DFT results

| compound | symmetry | case | functional | cell volume per atom [Å^3/atom] |
|---|---|---|---|---|
| MgIrRuCoC | Pmmm | periodic 1/1 multilayer | DFT-PBEsol | 12.1 |